{"compound": "orthorhombic AlK2LiP2", "space_group": "No. 72", "method": "PET-OMAD-S (machine-learned potential)", "cell volume per atom [Å^3/atom]": 22.5}
{"compound": "MgCN2", "space_group": "I-42d", "method": "PET-OMat-S (machine-learned potential)", "cell volume per atom [Å^3/atom]": 14.3}
{"compound": "orthorhombic Pb4S5Se2Sn4Te", "space_group": "No. 71", "method": "PBEsol", "cell volume per atom [Å^3/atom]": 26.3}
{"compound": "Zn4Si3GeO12", "space_group": "R3", "method": "PBEsol", "cell volume per atom [Å^3/atom]": 8.7}
{"compound": "tetragonal Br2Cl4Cs2S", "space_group": "No. 139", "method": "r2SCAN", "cell volume per atom [Å^3/atom]": 31.9}
{"compound": "orthorhombic BaSe2Zn", "space_group": "No. 62", "method": "PET-MAD-S 1.6 (machine-learned potential)", "cell volume per atom [Å^3/atom]": 29.4}
{"compound": "trigonal Pb2SSc6", "space_group": "No. 164", "method": "SOGGA", "cell volume per atom [Å^3/atom]": 21.6}
{"compound": "Pt4Cu", "space_group": "I4/m", "method": "r2SCAN", "cell volume per atom [Å^3/atom]": 14.6}
{"compound": "BaZn2Al5", "space_group": "Immm", "method": "r²SCAN+SOC", "cell volume per atom [Å^3/atom]": 20.0}
{"compound": "triclinic Fe5Pt", "space_group": "No. 2", "method": "PBEsol", "cell volume per atom [Å^3/atom]": 12.0}
{"compound": "orthorhombic Co2NiPd6", "space_group": "No. 69", "method": "r2SCAN", "cell volume per atom [Å^3/atom]": 13.8}
{"compound": "rhombohedral BaCu2In", "space_group": "No. 166", "method": "PBEsol", "cell volume per atom [Å^3/atom]": 24.2}
{"compound": "tetragonal Ir2MgNb2", "space_group": "No. 127", "method": "PET-OMat-S (machine-learned potential)", "cell volume per atom [Å^3/atom]": 17.6}
{"compound": "tetragonal AgIn2PTe2", "space_group": "No. 119", "method": "PBEsol", "remark": "doubtful: it relaxed to a cell whose proportions differ from the given one's by over 8%", "cell volume per atom [Å^3/atom]": 30.3}
{"compound": "CuAl2-type CuIn2", "space_group": "I4/mcm", "method": "HSE06", "cell volume per atom [Å^3/atom]": 20.0}
{"compound": "Al4Co", "space_group": "C2/m", "method": "r2SCAN", "cell volume per atom [Å^3/atom]": 14.5}